DFT results

According to SCAN, Ge1 Hf2 O8 Sn1 (Cmmm) ((001)-plane biaxial strain: -0.5%) has a hole effective mass mh* harmonically averaged over directions of 1.730 mₑ.

At the PET-OMAD-S+D3(BJ) (machine-learned potential) level, Mo3 S8 W1 (Pmm2) ((010)-plane biaxial strain: -1%) shows a cell volume per atom of 16.1 A^3/atom.